| Crystal | Symmetry | Functional | Mean atomic volume [Å^3/atom] |
|---|---|---|---|
| orthorhombic Cu3SnF8 | C222, no. 21 | r2SCAN | 14.3 |
| tetragonal Y2Ru4Ge3P | P4mm, no. 99 | r2SCAN | 17.1 |